According to r2SCAN ΔSCF on r2SCAN+rVV10 geometries, a C atom (in a molecule with no bond to the surface; bonded to H and 2 O) of intact adsorbed HCOOH on silylated SiO2 (α-cristobalite, (101) face) with 2.4 –OSi(CH₃)₃ and 2.4 residual OH per nm² (surface coverage 0.61 nm⁻²) (remark: its lab check passed, but had no case like this; one of several forms of this termination; at best metastable, as a reacted form is lower; less sure, as electrons probably drifted into a level that the hole pulls down) has a core-level C 1s binding energy (from the vacuum level of the adsorbate-free surface, calibrated to one measured line) of 294.37 eV.